Computed values

Crystal & Space group & Case & Functional & Remark & Atomic volume [Å³ per atom] \\
\hline
O₄Ru & C2/c & (001) biaxial strain, ε = -1% & DFT (LDA) & - & 13.0 \\
PAt3 & R-3 & - & PET-MAD-S 1.6+D3(BJ) (machine-learned potential) & doubtful: it relaxed to a cell whose proportions differ from the given one's by over 8% & 42.3 \\
Bi₂FeNaO₆ & R3 & - & DFT-HSE06 & - & 13.5 \\
ordered Hf₀.₅Zr₀.₅B₂ & P6/mmm & (101̄0) biaxial strain, ε = -2% & DFT-HSE06 & - & 9.7 \\